A chromium-on-magnesium substitution in ordered Mg0.5Zn0.5Se (P-4m2) (an ordered alloy) was studied in HSE06 (remark: this method missed its lab check on levels), where its free-to-bound emission linewidth at 300 K (electron capture in charge state +1) equals 0.37 eV. Within LAK ΔSCF on r²SCAN geometries, a Zn atom (neighbours O at 1.95, 1.99, 2.01 and 2.01 Å; nearest metal In at 3.07 Å; 2.89 Å from the defect) at an O vacancy (charge +2; the missing O was bonded to 2 In and 1 Ga; nearest metals In at 1.4 Å, In at 2.5 Å, Zn at 2.9 Å, Ga at 3.0 Å and Zn at 3.3 Å) in amorphous multicomponent oxide with In, Ga and Zn cations in a mole ratio of 5:1:3 (remark: not checked against measurements; a learned potential made the glass; includes a lasting rearrangement of the glass; without the cell's charged background, about 0.2 eV higher per unit of positive charge) is found to have an EB(Zn 2p) − ⟨EB(Zn 2p, defect-free film)⟩ of -0.21 eV. Within optB88-vdW on rev-vdW-DF2 geometries, an ordered monolayer of the amine C12H27N (R-NH2 → RNH2*, R = dodecyl) on pristine (110) surface of rutile TiO2 (5.23 molecules per nm², 2 per cell) (remark: this kind of calculation missed its lab check; sensitive to the slab's thickness; such changes were mostly too negative; not every molecule is bonded to the surface) is found to have a work function shift ΔΦ on coating (vacuum-level step, excluding band bending) of -1.78 eV. Within optB86b-vdW on r²SCAN geometries, chromium diffusing by the vacancy mechanism in CoSi2 (cobalt disilicide) (Fm-3m) (on Co's site, paired with a vacancy of Co) (remark: the same calculation in r2SCAN missed its lab check; an upper bound) is found to have an extrinsic diffusion activation energy (fixed vacancy concentration) of 1.26 eV. A carbon-on-oxygen substitution in polar orthorhombic hafnium(IV) oxide (Pca21) (on the O site with 4 Hf neighbours at a mean 2.18 Å, net spin 0 μB at charge +6 and 1 μB at charge +5, in a metastable form at charge +6) was studied in r2SCAN (remark: it has rearranged away from the named sites; one charge is never the lowest (negative U); an unsure charge correction; other motions may carry the capture; the carrier changes its orbital on the way; a lower structure may be missing; such barriers missed their lab check, and real ones can be far lower), where its Marcus barrier height for electron trapping at the defect with charge +6 equals 0.48 eV. A vanadium-on-titanium substitution in tetragonal strontium titanium trioxide (net spin 1 μB at charge 0 and 2 μB at charge -1) was studied in DD-r²SCAN (remark: depends on the cell's size; may include a distortion of the host itself; such values missed their lab check), where its spectral width of the emission at T = 0 K (h⁺ capture, initial q = -1) equals 0.48 eV. Within HSE06, a carbon-on-aluminum substitution adjacent to a silicon-on-aluminum substitution in α-aluminum(III) oxide (in its lowest form at each charge) (remark: not checked against measurements) is found to have a ΔEf (q = 0) at a hydrostatic volume change ΔV/V0 = -1.5% of -82 meV, a ΔEf (q = 0) at a hydrostatic volume change ΔV/V0 = +1.5% of 70 meV, an E_form(ε_biax = -2%) − E_form(ε_biax = 0), (001) plane, q = 0 of -372 meV, an E_form(ε_biax = +2%) − E_form(ε_biax = 0), (001) plane, q = 0 of 310 meV, a change in defect formation energy at -1% strain under uniaxial stress along [100], charge state 0 of -63 meV and a change in defect formation energy at +1% strain under uniaxial stress along [100], charge state 0 of 56 meV. Within optB88-vdW//rev-vdW-DF2, the reaction Ni(dmap)2* → Ni(CH3N(CH3)CH2C(CH3)O)(dmap)* + H* on Ni/Si-terminated NiSi(111) precovered with 3.9 CH3 per nm² (1.54 nm² cell, dmap: 1-dimethylamino-2-propoxide) (remark: the same calculation in rev-vdW-DF2 missed its lab check on clean surfaces' barriers; the barrier may be far too high, as the path may not begin at the reactant's lowest pose; the layer rearranges into a higher form than its reference, and a lower one may exist; the clean surface was searched harder than the layer; it binds differently on the clean surface) is found to have a change in transition-state energy from the clean surface, with both energies relative to the gas of 3.33 eV. Within LAK on r²SCAN geometries, an O atom (of a hydroxyl; neighbours Ga at 1.89 Å (which has 4 O), In at 2.35 Å (6 O), Zn at 2.38 Å (5 O); H at 0.970 Å; 0.97 Å from the defect) at interstitial H (charge +1; as a hydroxyl; nearest metals Ga at 2.4 Å, In at 2.7 Å, Ga at 3.0 Å, Zn at 3.1 Å and Ga at 3.4 Å) in amorphous multicomponent oxide with In, Ga and Zn cations in a mole ratio of 1:4:1 (remark: such values missed their lab check; a learned potential made the glass; the sign means little, as η is near 1) is found to have a ¹⁷O quadrupole coupling C_Q (eQV_zz/h) of -6.54 MHz and an electric-field-gradient (EFG) asymmetry η of 0.87. The reaction CH3* + H* → CH4(g) (recombinative desorption) at two top atoms that face each other across a trough (In-CH3 and As-H) on otherwise clean InAs(110) (1.57 nm² cell) was studied in transition-state theory on ωB97M-V//r²SCAN+rVV10 (remark: r2SCAN+rVV10 missed its lab check on barriers), where its log10(k/s⁻¹) at 400 °C equals 2.9, its log10(k/s⁻¹) at 550 °C equals 4.5 and its log10(k/s⁻¹) at 700 °C equals 5.7. Within r²SCAN+rVV10, the reaction Sr(CO)* + 2 F* → Sr vacancy + SrF2(CO)(g) at a top Sr atom (originally bonded to 7 F) on (111) SrF2 (1.29 nm² cell) (remark: not checked against measurements) is found to have an energy required for desorption of the etch product of 6.67 eV. Within HSE06, Rh on Ge's site in cristobalite-like GeSe2 (I-42d) (with the pure elements as reservoirs) (remark: a hybrid suits this metal reservoir poorly; not checked against measurements) is found to have a defect formation enthalpy with the Fermi energy at midgap of 1.10 eV, an energetically most favorable charge state, Fermi level halfway between VBM and CBM of -1 e, a formation energy at the VBM for charge state +1 of 0.94 eV, a formation energy at the VBM for charge state 0 of 1.34 eV, a formation energy at the VBM for charge state -1 of 2.33 eV and a formation energy at the VBM for charge state -3 of 6.34 eV.